DFT results

Crystal; Case; Theory; P–Si separation averaged over 3 neighbours of the defect's phosphorus atom (64-site supercell, single-k-point sampling) [angstrom]
zinc-blende SiGe; Ga substitutional on Si adjacent to a P substitutional on Ge, ordered alloy, charge state 0, C_3v symmetry; HSE06 at r2SCAN's lattice; 2.331